Simulation summary

formula & symmetry & case & method & remark & result \\
\hline
Sr$_{5}$In$_{3}$ & Fmmm, no. 69 & $\mathrm{Cd_{In}}$ (site 1 of 3), 1/12 substitution & GGA-PBEsol & - & density of electronic states g(E) within roughly 0.4 eV on either side of the Fermi level 1.103 states/eV per atom \\
V3S4 & P63/m & Cl substituting for S (4-fold site), 1 in 16 & optB88-vdW & - & density of electronic states g(E) within roughly 0.4 eV on either side of the Fermi level 0.531 states/eV per atom \\
Mo2C & P-31m & Co substituting for Mo, 1 in 18 & HSEsol & - & density of electronic states g(E) within roughly 0.4 eV on either side of the Fermi level 0.457 states/eV per atom \\
MoNi$_{5}$ & Cmmm, no. 65 & $\mathrm{Fe_{Ni}}$ (site 3 of 3), 1/30 substitution & GGA-PBEsol & - & density of electronic states g(E) within roughly 0.4 eV on either side of the Fermi level 1.077 states/eV per atom; spin polarization P close to the Fermi level -6.31 %; total magnetic moment per cell 2.519 μ_B; largest local magnetic moment (spin contribution) 1.954 μ_B \\
SrMg4Ga2 & Cmmm & neutral B interstitial, 42-atom cell & HISS & - & density of electronic states g(E) within roughly 0.4 eV on either side of the Fermi level 0.320 states/eV per atom \\
Fe$_{4}$Co$_{2}$PdNi & P4mm, no. 99 & - & GGA-PBEsol & doubtful & density of electronic states g(E) within roughly 0.4 eV on either side of the Fermi level 0.932 states/eV per atom; spin polarization P close to the Fermi level -61.25 % \\
ScNbRuRh & F$\bar{4}$3m, no. 216 & $\mathrm{Sc_{Rh}}^{×}$, supercell of 32 atoms & LDA & - & density of electronic states g(E) within roughly 0.4 eV on either side of the Fermi level 0.871 states/eV per atom \\
rock-salt TiC & Fm-3m & Ru substituting for Ti, 1 in 16 & HSE & - & density of electronic states g(E) within roughly 0.4 eV on either side of the Fermi level 0.245 states/eV per atom \\
Ta$_{13}$Cr$_{3}$ & Amm2, no. 38 & $\mathrm{V_{Cr}}^{×}$ (14-fold site), supercell of 32 atoms & GGA-PBEsol & - & density of electronic states g(E) within roughly 0.4 eV on either side of the Fermi level 1.168 states/eV per atom \\
HfCoPtIn & R3m, no. 160 & - & optPBE-vdW & - & density of electronic states g(E) within roughly 0.4 eV on either side of the Fermi level 0.518 states/eV per atom; largest local magnetic moment (spin contribution) 1.196 μ_B \\
L1₁-ordered PtCu & - & $\mathrm{Bi_{Cu}}$, 1/16 substitution & GGA-PBEsol & - & density of electronic states g(E) within roughly 0.4 eV on either side of the Fermi level 0.506 states/eV per atom \\
Pt$_{2}$Pd$_{7}$ & P$\bar{3}$1m, no. 162 & - & LDA & - & density of electronic states g(E) within roughly 0.4 eV on either side of the Fermi level 1.710 states/eV per atom \\